Computed values

the reaction Ir(acac)* → Ir(CH3C(O)CC(CH3)O)* + H* on Ir(211) (acac: acetylacetonate) was studied in rev-vdW-DF2 (remark: this method missed its lab check), where its activation barrier from the adsorbed reactant equals 0.76 eV.